Computed values

compound & case & functional & remark & result \\
\hline
gas-phase reaction NO → N + O & - & RPBE//PBE0-D3(BJ) & not checked against measurements & enthalpy change for the reaction at 298 K 668.0 kJ/mol \\
Si(001)-(2×1) with H on the surrounding sites and one subsurface Ga atom right under the reaction site & reaction SiHCl3(g) → SiHCl2* + Cl* (dissociative adsorption) at the two atoms of one dimer (bare Si and bare Si), lateral cell area of 2.36 nm² & transition-state theory on HSE06-D3(BJ)//r2SCAN+rVV10 & r2SCAN+rVV10 missed its lab check on barriers & log10 of the rate constant in s⁻¹ from the adsorbed state at 800 °C 9.6; log10 of the rate constant in s⁻¹ from the adsorbed state at 1000 °C 10.0 \\
Lu-doped monoclinic Hf$_{0.5}$Zr$_{0.5}$O$_{2}$ (P21/c) with Lu on 6.25% of cation sites and charge-compensating vacancies on 1.56% of O sites & fully relaxed, single Hf$_{15}$Zr$_{15}$Lu$_{2}$O$_{63}$ SQS & r2SCAN+rVV10 & - & average Bader charge per Lu atom 2.20 e; average Bader charge per Hf atom 2.72 e; average Bader charge per Zr atom 2.68 e; average Bader charge per O atom -1.35 e \\
perovskite-phase BaTiO$_{3}$ with Sn occupying 2 of the Ti sites in 8 formula units & monoclinic Cm, one special quasirandom structure, stress-free, pseudocubic axes a ≤ b ≤ c & LDA & not checked against measurements; includes local shifts around the defects & avg. Ti polar shift ∥ a 0.052 Å; site-averaged Ti polar displacement δ$_{b}$ 0.052 Å; c component of the average Ti polar displacement 0.125 Å \\
gas-phase dissociation GeH3(OSiMe3) → GeH2(OSiMe3) + H & - & ωB97M-V//ωB97X-D3(BJ) & not checked against measurements & BDE at 0 K 3.49 eV \\
aqueous half-reaction [MoOCl2(OH)(H2O)2] + H⁺ + e⁻ ⇌ [MoOCl2(H2O)3] & - & ωB97M-V/SMD//B3LYP-D4 with 12 explicit outer waters & the method's mean absolute error on like measurements is 0.19 V & E°_red (vs. SHE) 0.23 V \\
the gas-phase abstraction ZrCl4 + SiH3 → ZrCl3 + SiH3Cl & - & transition-state theory with Eckart tunneling on PBE0-D3(BJ)//ωB97X-D3(BJ) & not checked against measurements & log10 rate constant (cm3 molecule-1 s-1, 100 °C, high-P limit) -13.7; log10 rate constant (cm3 molecule-1 s-1, 200 °C, high-P limit) -13.4; log10 rate constant (cm3 molecule-1 s-1, 300 °C, high-P limit) -13.2; log10 rate constant (cm3 molecule-1 s-1, 400 °C, high-P limit) -13.0 \\
(101) surface of α-cristobalite SiO$_{2}$ with a single-silanol density of 4.9 nm⁻² & etch step (*O)3Sn(OH) + HF(g) + H2O(g) → (*O)3SnF + H2O(g) + H2O(g) (HF replacing OH, with H2O as the proton's relay; Sn in place of the reacting Si atom), 1.63 nm² slab model & rev-vdW-DF2//r2SCAN+rVV10 & r2SCAN+rVV10 missed its lab check on barriers; a barrierless path may exist; a higher saddle may lie on the way; the saddle covers only a later part of the step; the saddle covers only part of the step & reverse barrier from the adsorbed products 0.13 eV \\
amorphous oxide with a metal composition of In:Ga:Zn = 3:2:1 & O atom (bonded to 1 In and 2 Ga at 1.90 to 2.21 Å), quenched, defect-free, sample ID 2 & HSE06 on r2SCAN geometries & such values missed their lab check; a learned potential made the glass & ¹⁷O NMR quadrupolar coupling parameter C_Q 6.40 MHz \\
electron-attachment-induced OH loss from gas-phase SiCl$_{2}$(OH) giving SiCl$_{2}$⁻ & - & r2SCAN-D4//ωB97X-D3(BJ) & not checked against measurements & thermochemical threshold E$_{th}$(0 K) 2.40 eV \\
Si$_{3}$Ge:Ga (P-4m2, [Ga] = 3.8×10²⁰ cm⁻³, 1.04% of Si sites) & ordered alloy, periodic array of neutral dopants, site beside 2 Si and 2 Ge, at the undoped r2SCAN lattice, site symmetry mm2 & r²SCAN & not checked against measurements; another form is close in energy, and other methods may prefer it & mean Ga nearest-neighbour bond length 2.399 Å; min. NN distance of Ga 2.382 Å; maximum nearest-neighbor (NN) distance d$_{max}$ of Ga 2.415 Å; shift of Ga away from its nominal lattice site 0.02 Å; mean radius R$_{1}$ of the replaced atom's first coordination shell in the dopant-free host 2.379 Å; mean Δa/a$_{0}$ (free cell) 0.035 % \\
gas-phase ion-pair formation e⁻ + InMe(NHtBu) → InMe⁻ + NHtBu⁺ (rearranged) + e⁻ & - & B2GP-PLYP-D3(BJ)//ωB97X-D3(BJ) & not checked against measurements & thermochemical threshold E$_{th}$(0 K) 6.20 eV \\
180° domain wall on the (10$\bar{1}$0) plane in wurtzite BN & zigzag inversion domain boundary of IDB* type, (0001) biaxial strain of -2% & r2SCAN+rVV10 & not checked against measurements & domain-wall energy 908.7 mJ/m²; change in polarization across the domain wall 440.2 μC/cm2 \\
H interstitial in amorphous In-Ga-Zn-O (In:Ga:Zn = 1:4:1) & In–H configuration (1.70 Å), 2.52 Å between H and the closest O, charge state q = -1 & r²SCAN & a learned potential made the glass; this method's wavenumbers just missed their lab check & highest harmonic vibrational frequency of H 1866 cm⁻¹; H Bader charge -0.34 e \\
the gas-phase dissociative electron attachment e⁻ + PH2(NH2) → PH(NH2)⁻ + H & - & CCSD(T)//ωB97X-D3(BJ) & not checked against measurements & thermochemical threshold E$_{th}$(0 K) 2.60 eV \\
Σ3 (112) symmetric tilt grain boundary about the [1$\bar{1}$0] axis in CsCl-type NiAl, with W substituting for Ni & solute coverage 1.24 atoms/nm² & r²SCAN & not checked against measurements & lowest segregation energy relative to the same kind of site in bulk NiAl (negative if bound) -0.59 eV \\
cubic gallium monoarsenide & Zn$_{\mathrm{i}}$ center, q = +2, n$_{def}$ = 1 × 10²⁰ cm⁻³, no scattering by free carriers & r2SCAN + T-matrix and Boltzmann transport & this method missed its lab check on dopants that give free carriers; the defect's scattering is probably a little low & average phonon-defect scattering rate at 0.5 THz due to force-constant changes only 0.012 ns⁻¹; average phonon-defect scattering rate at 1 THz due to force-constant changes only 0.28 ns⁻¹; average phonon-defect scattering rate at 1.5 THz due to force-constant changes only 4.3 ns⁻¹; average phonon-defect scattering rate at 2 THz due to force-constant changes only 61 ns⁻¹; average phonon-defect scattering rate at 3 THz due to force-constant changes only 30 ns⁻¹; average phonon-defect scattering rate at 4 THz due to force-constant changes only 86 ns⁻¹ \\
gas-phase reaction Ca(OAc)2 → Ca(OAc) + OAc & - & a collision-limit estimate on PBE0-D3(BJ) & not checked against measurements & log₁₀ of the upper-bound high-pressure-limit rate coefficient in s⁻¹ at 200 °C -38.9; log₁₀ of the upper-bound high-pressure-limit rate coefficient in s⁻¹ at 300 °C -28.7; log₁₀ of the upper-bound high-pressure-limit rate coefficient in s⁻¹ at 400 °C -21.5 \\
Ca-substituted polar orthorhombic ZrO$_{2}$ with Ca on 3.12% of cation sites and 1.56% of the O sites vacant to compensate it & ε$_{xx}$ = ε$_{yy}$ = +1% referred to the polar phase's (111) plane, this phase's own lowest-energy orientation, one SQS realization, Zr$_{31}$CaO$_{63}$ & HSE06 on r2SCAN+rVV10 geometries & not checked against measurements & relative energy with respect to the ferroelectric Pca2_1 film 0.0 meV per formula unit \\
Ag3 cluster on Pt(111) & lowest-energy structure found, unreacted with the surface & r2SCAN+rVV10 & this method missed its lab check; the program warned about an electronic state & binding energy per atom relative to isolated adatoms (positive = bound) 0.09 eV; adatom detachment energy (one atom, final state an isolated adatom) 0.22 eV; energy per atom relative to the bulk metal 0.02 eV; per-atom atomisation energy of the adsorbed cluster into gas-phase atoms, leaving the clean slab 3.15 eV \\
InF$_{3}$(01$\bar{1}$2) facet & reaction In* + pyridine(g) → In(py)* (py = pyridine) at a top In atom (originally bonded to 6 F), A = 1.17 nm² per surface cell & rev-vdW-DF2//r2SCAN+rVV10 & not checked against measurements & reaction energy of the ligand's uptake -1.12 eV \\
Mo(CO)6 on the Si-terminated tetragonal MoSi2(112) surface at an initial Cl coverage of 2.4 atoms/nm² & 1.65 nm² cell & r2SCAN+rVV10//rev-vdW-DF2 & the same calculation in rev-vdW-DF2 missed its lab check on clean surfaces; an adsorbed state may be short-lived; it binds differently on the clean surface & ΔE$_{ads}$ relative to the clean surface (positive = weaker adsorption) 0.02 eV \\
gaseous Ni(acac)2⁺ & doublet, cation of: bis(acetylacetonato)nickel & ωB97X-D3(BJ) & a ground state's spin is unsure & zero-point vibrational energy 6.177 eV \\
gas-phase reaction TeH → Te + H & - & CCSD(T)//PBE0-D3(BJ) & spin-orbit coupling is treated only roughly & ΔH$_{diss}$(298 K) of the bond 272.6 kJ/mol \\